Calculated properties

* Mo(110)/w-Al₀.₆₇Sc₀.₃₃N(0001)/Mo(110) capacitor in short circuit, 8 cation planes thick, ordered alloy with zigzag chains of the rarer cation, at -1% biaxial strain, bcc Mo strained to fit the film, abrupt single-domain model: LDA on r2SCAN+rVV10 geometries (remark: the same calculation in r2SCAN+rVV10 missed its lab check; the electrode is strained by up to 5.3%; includes any change in the interface's bonding) ΔΦB for electrons (P away from electrode − P toward electrode) 0.10 eV
* a shorted capacitor of polar (Pca21) ZrO2 (111) between Ru(0001) electrodes, 6 cation planes thick, hcp Ru strained to fit the film, abrupt single-domain model, polarization counted from cubic fluorite, with 1/2 O added for each outermost cation at its top interface, at the bottom electrode: LDA on r2SCAN+rVV10 geometries (remark: the same calculation in r2SCAN+rVV10 missed its lab check; includes any change in the interface's bonding) ΔΦB for electrons (P away from electrode − P toward electrode) -0.18 eV